Computed values

rock-salt MgO with 2 B in place of Mg and 2 N in place of O in a 16 f.u. cell, lowest arrangement found, stress-free, space group Cc, pseudocubic axes a ≤ b ≤ c; GGA-PBEsol (remark: not checked against measurements; the rock-salt cell is probably only metastable; includes local shifts around the defects); mean polar displacement of Mg along a 0.061 Å; mean polar displacement of Mg along b 0.000 Å; mean polar displacement of Mg along c 0.070 Å; ionic polarization from formal charges 37.0 μC/cm²